Computed values

- a-Ta3N5, reaction Ta-N + HCl → Ta-Cl + H-N of one molecule with one Ta-N bond, at one representative 2.04 Å Ta–N bond, attacked Ta coordinated by 5 N, leaving N by 4 Ta at 97°, 98° and 140° to that bond: PBE0-D3(BJ) on r2SCAN+rVV10 geometries (remark: a learned potential made the glass) computed Eg (Γ point, unreacted cell without the molecule) 2.97 eV
- a-Si4O5N2, reaction Si-N + H2 → Si-H + H-N of one molecule with one Si-N bond, for one 1.8 Å bond between the attacked Si (bound to 3 N, 1 O) and the leaving N (bound to 3 Si, at 88° and 129° to the bond), selected for a low-energy transition state: r2SCAN+rVV10 (remark: a learned potential made the glass) computed Eg (Γ point, unreacted cell without the molecule) 3.99 eV, computed Γ-point band gap of the supercell in the pre-reaction complex 4.03 eV, computed Γ-point band gap of the cell at the transition state 4.15 eV, computed cell bandgap at the Γ point after the reaction 4.20 eV
- densified glassy SiO2, reaction Si-O + NH3 → Si-NH2 + H-O of one molecule with one Si-O bond, one typical bond, r = 1.62 Å, θ(Si–O–Si) = 125°, nearest neighbors of attacked Si: 4 O, of leaving O: 2 Si: PBE0-D3(BJ) on r2SCAN+rVV10 geometries (remark: the glass is a bond-switching model; a higher saddle may lie on the way) computed Γ-point band gap of the cell at the transition state 7.18 eV
- amorphous SiBCN containing 8 atomic percent hydrogen (modeled as Si28B24N54C8H10), reaction Si-N + HBr → Si-Br + H-N of one molecule with one Si-N bond, one site picked for a low TS, d(Si–N) = 1.76 Å, CN(attacked Si) = 4 N, CN(leaving N) = 1 H + 2 Si, angles to the bond at N = 123°, 123°: PBE0-D3(BJ) on r2SCAN+rVV10 geometries (remark: the glass is a bond-switching model; this glass's gap and easiest reactions may be those of defects; the molecule splits at another bond first; the attacked bond doesn't fully break) computed cell bandgap at the Γ point after the reaction 4.31 eV
- amorphous SiOCN containing 11 atomic percent hydrogen (modeled as Si40O40N18C10H14), reaction Si-N + H2S → Si-SH + H-N of one molecule with one Si-N bond, single site selected for low ETS, d(Si–N) = 1.72 Å, attacked Si bonded to 1 O + 3 N, leaving N to 1 H + 2 Si at θ = 116°, 116° from this bond: PBE0-D3(BJ) on r2SCAN+rVV10 geometries (remark: the glass is a bond-switching model) computed Eg (Γ point, unreacted cell without the molecule) 6.04 eV, computed Γ-point band gap of the supercell in the pre-reaction complex 6.04 eV
- a-LaAlO3, reaction Al-O + H2S → Al-SH + H-O of one molecule with one Al-O bond, one typical scissile bond of 1.78 Å, first coordination shell of the attacked Al: 4 O, of the leaving O: 2 Al, 2 La at 95°, 100° and 135° from the bond: PBE0-D3(BJ) on r2SCAN+rVV10 geometries (remark: a learned potential made the glass; the molecule falls apart with no barrier) computed cell bandgap at the Γ point after the reaction 5.29 eV
- Si30C10O55H30 model of organosilicate glass (SiCOH) with a methyl-to-silicon ratio of 1:3, reaction Si-O + HBr → Si-Br + H-O of one molecule with one Si-O bond, one typical bond, r = 1.62 Å, θ(Si–O–Si) = 137°, nearest neighbors of attacked Si: 4 O, of leaving O: 2 Si: PBE0-D3(BJ) on r2SCAN+rVV10 geometries (remark: the glass is a bond-switching model; the attacked bond doesn't fully break) computed Γ-point band gap of the cell at the transition state 6.68 eV, computed cell bandgap at the Γ point after the reaction 6.63 eV
- amorphous ZrO2, reaction Zr-O + H2S → Zr-SH + H-O of one molecule with one Zr-O bond, at one 2.13 Å bond picked as typical, with the attacked Zr bonded to 7 O, and the leaving O to 3 Zr at angles of 123° and 127° to the bond: PBE0-D3(BJ) on r2SCAN+rVV10 geometries (remark: a learned potential made the glass) computed Eg (Γ point, unreacted cell without the molecule) 5.95 eV
- a-HfAl2O5, reaction Hf-O + HBr → Hf-Br + H-O of one molecule with one Hf-O bond, at one 2.11 Å bond between the attacked Hf (bonded to 7 O) and the leaving O (bonded to 3 Hf and 1 Al, at 93°, 105° and 150° to the bond), selected for its low transition state: PBE0-D3(BJ) on r2SCAN+rVV10 geometries (remark: a learned potential made the glass; the molecule falls apart with no barrier; the attacked bond doesn't fully break) computed cell bandgap at the Γ point after the reaction 6.26 eV
- amorphous Hf2Si2O5N2, reaction Si-O + H2 → Si-H + H-O of one molecule with one Si-O bond, at one 1.63 Å bond picked as typical, with the attacked Si bonded to 1 O and 3 N, and the leaving O to 2 Si at an angle of 132° to the bond: r2SCAN+rVV10 (remark: a learned potential made the glass) computed Eg (Γ point, unreacted cell without the molecule) 3.14 eV, computed Γ-point band gap of the supercell in the pre-reaction complex 3.21 eV
- a-CaMgSi2O6, reaction Mg-O + HF → Mg-F + H-O of one molecule with one Mg-O bond, at one 1.91 Å bond picked for a low product, with the attacked Mg bonded to 5 O, and the leaving O to 1 Si, 1 Mg and 1 Ca at angles of 98° and 123° to the bond: PBE0-D3(BJ) on r2SCAN+rVV10 geometries (remark: a learned potential made the glass; the molecule falls apart with no barrier; the attacked bond doesn't fully break) computed cell bandgap at the Γ point after the reaction 6.52 eV
- amorphous TiO2, reaction Ti-O + CH3OH → Ti-OCH3 + H-O of one molecule with one Ti-O bond, at one 1.95 Å bond picked as typical, with the attacked Ti bonded to 6 O, and the leaving O to 3 Ti at angles of 107° and 135° to the bond: r2SCAN+rVV10 (remark: a learned potential made the glass) computed Eg (Γ point, unreacted cell without the molecule) 3.00 eV, computed Γ-point band gap of the supercell in the pre-reaction complex 2.97 eV
- amorphous hydrogenated silicon carbide (a-SiC:H) containing 42 at.% hydrogen (Si40C44H60 model), reaction Si-Si + H2S → Si-SH + H-Si of one molecule with one Si-Si bond, at one 2.21 Å bond picked for a low transition state, with the attacked Si bonded to 1 H, 2 C and 1 Si, and the leaving Si to 3 C and 1 Si at angles of 88°, 100° and 115° to the bond: PBE0-D3(BJ) on r2SCAN+rVV10 geometries (remark: the glass is a bond-switching model) computed Eg (Γ point, unreacted cell without the molecule) 4.32 eV, computed Γ-point band gap of the supercell in the pre-reaction complex 4.34 eV
- a-InGaZnO4, reaction Zn-O + HBr → Zn-Br + H-O of one molecule with one Zn-O bond, one site picked for a low TS, d(Zn–O) = 1.92 Å, CN(attacked Zn) = 4 O, CN(leaving O) = 2 Ga + 1 Zn, angles to the bond at O = 122°, 123°: PBE0-D3(BJ) on r2SCAN+rVV10 geometries (remark: a learned potential made the glass) computed Eg (Γ point, unreacted cell without the molecule) 3.34 eV
- silicon-rich hydrogenated amorphous silicon nitride (SiN:H) with 13% H (modelled as Si52N56H16), reaction Si-H + HBr → Si-Br + H2 of one molecule with one Si-H bond, at one 1.5 Å bond picked for a low transition state and for a low product, with the attacked Si bonded to 1 H, 2 N and 1 Si, and the leaving H to 1 Si: PBE0-D3(BJ) on r2SCAN+rVV10 geometries (remark: the glass is a bond-switching model) computed Eg (Γ point, unreacted cell without the molecule) 4.08 eV, computed Γ-point band gap of the supercell in the pre-reaction complex 4.08 eV, computed Γ-point band gap of the cell at the transition state 3.85 eV, computed cell bandgap at the Γ point after the reaction 4.06 eV
- a-As2Se3, reaction As-Se + NH3 → As-NH2 + H-Se of one molecule with one As-Se bond, one typical bond, r = 2.42 Å, θ(As–Se–As) = 100°, nearest neighbors of attacked As: 3 Se, of leaving Se: 2 As: r2SCAN+rVV10 (remark: a learned potential made the glass) computed Eg (Γ point, unreacted cell without the molecule) 1.53 eV, computed Γ-point band gap of the supercell in the pre-reaction complex 1.53 eV, computed Γ-point band gap of the cell at the transition state 1.38 eV, computed cell bandgap at the Γ point after the reaction 1.33 eV
- Si27C18O45H54 model of porous organosilicate glass (SiCOH) with two methyls for every three silicon atoms, reaction Si-O + H2S → Si-SH + H-O of one molecule with one Si-O bond, one representative site, d(Si–O) = 1.62 Å, ∠Si–O–Si = 141°, attacked Si bound to 3 O + 1 C, leaving O to 2 Si: PBE0-D3(BJ) on r2SCAN+rVV10 geometries (remark: the glass is a bond-switching model) computed Eg (Γ point, unreacted cell without the molecule) 7.82 eV, computed Γ-point band gap of the supercell in the pre-reaction complex 6.43 eV, computed Γ-point band gap of the cell at the transition state 6.04 eV, computed cell bandgap at the Γ point after the reaction 6.57 eV
- Si36F8O68 model of FSG (SiOF) containing 7 atom % F, reaction Si-O + H2S → Si-SH + H-O of one molecule with one Si-O bond, for cleavage of one 1.63 Å bond selected for a low transition-state energy, where the attacked Si has 4 O neighbors and the departing O has 2 Si neighbors, with an Si–O–Si angle of 132°: PBE0-D3(BJ) on r2SCAN+rVV10 geometries (remark: the glass is a bond-switching model) computed Eg (Γ point, unreacted cell without the molecule) 8.47 eV, computed Γ-point band gap of the supercell in the pre-reaction complex 6.07 eV, computed cell bandgap at the Γ point after the reaction 6.68 eV
- hydrogenated amorphous silicon, with 10% H (modelled as H12Si108), reaction Si-H + HCl → Si-Cl + H2 of one molecule with one Si-H bond, at one 1.5 Å bond picked as typical, with the attacked Si bonded to H at 1.50, Si at 2.38, Si at 2.39 and Si at 2.41 Å, and the leaving H to 1 Si: PBE0-D3(BJ) on r2SCAN+rVV10 geometries (remark: a learned potential made the glass) computed Eg (Γ point, unreacted cell without the molecule) 2.23 eV, computed Γ-point band gap of the supercell in the pre-reaction complex 2.24 eV, computed Γ-point band gap of the cell at the transition state 2.27 eV, computed cell bandgap at the Γ point after the reaction 2.24 eV
- amorphous La2Hf2O7, reaction La-O + HCl → La-Cl + H-O of one molecule with one La-O bond, at one 2.55 Å bond picked as typical, with the attacked La bonded to 8 O, and the leaving O to 1 Hf and 3 La at angles of 101°, 111° and 115° to the bond: PBE0-D3(BJ) on r2SCAN+rVV10 geometries (remark: a learned potential made the glass) computed Eg (Γ point, unreacted cell without the molecule) 5.87 eV
- amorphous SiOₓ with x = 1.5 (modelled as Si44O66), reaction Si-O + H2 → Si-H + H-O of one molecule with one Si-O bond, at one 1.65 Å bond picked for a low product, with the attacked Si bonded to 2 O and 2 Si, and the leaving O to 2 Si at an angle of 153° to the bond: PBE0-D3(BJ) on r2SCAN+rVV10 geometries (remark: the glass is a bond-switching model) computed Eg (Γ point, unreacted cell without the molecule) 4.65 eV, computed Γ-point band gap of the supercell in the pre-reaction complex 4.63 eV, computed Γ-point band gap of the cell at the transition state 4.25 eV, computed cell bandgap at the Γ point after the reaction 4.70 eV
- a-GeO2, reaction Ge-O + NH3 → Ge-NH2 + H-O of one molecule with one Ge-O bond, one typical bond, r = 1.77 Å, θ(Ge–O–Ge) = 113°, nearest neighbors of attacked Ge: 4 O, of leaving O: 2 Ge: PBE0-D3(BJ) on r2SCAN+rVV10 geometries (remark: a learned potential made the glass) computed Eg (Γ point, unreacted cell without the molecule) 5.71 eV, computed Γ-point band gap of the supercell in the pre-reaction complex 5.24 eV
- C96H54 model of a-C:H at 36 at% H, reaction C=C + HCl → C(Cl)-CH of one molecule with one C=C bond, at a typical 1.36 Å C=C bond, attacked C bonded to 3 C, the other C bonded to 3 C at 117° and 117° to the bond: PBE0-D3(BJ) on r2SCAN+rVV10 geometries (remark: the glass is a bond-switching model; the molecule is no longer intact at the start) computed Γ-point band gap of the supercell in the pre-reaction complex 2.29 eV
- amorphous ZrSiO4, reaction Si-O + H2 → Si-H + H-O of one molecule with one Si-O bond, at one 1.65 Å bond picked as typical, with the attacked Si bonded to 4 O, and the leaving O to 1 Si and 2 Zr at angles of 98° and 139° to the bond: PBE0-D3(BJ) on r2SCAN+rVV10 geometries (remark: a learned potential made the glass) computed Eg (Γ point, unreacted cell without the molecule) 6.26 eV, computed Γ-point band gap of the supercell in the pre-reaction complex 6.31 eV
- a-La2O3, reaction La-O + H2O → La-OH + H-O of one molecule with one La-O bond, at one representative 2.34 Å La–O bond, attacked La coordinated by 7 O, leaving O by 4 La at 96°, 102° and 102° to that bond: PBE0-D3(BJ) on r2SCAN+rVV10 geometries (remark: a learned potential made the glass) computed Eg (Γ point, unreacted cell without the molecule) 5.65 eV, computed Γ-point band gap of the supercell in the pre-reaction complex 5.70 eV
- a-Zr2Al2O7, reaction Zr-O + NH3 → Zr-NH2 + H-O of one molecule with one Zr-O bond, one typical site: 2.02 Å bond, attacked Zr with 7 O neighbors, leaving O with 1 Al and 2 Zr neighbors, angles to the bond 106° and 121°: PBE0-D3(BJ) on r2SCAN+rVV10 geometries (remark: a learned potential made the glass) computed Eg (Γ point, unreacted cell without the molecule) 6.10 eV, computed Γ-point band gap of the supercell in the pre-reaction complex 5.92 eV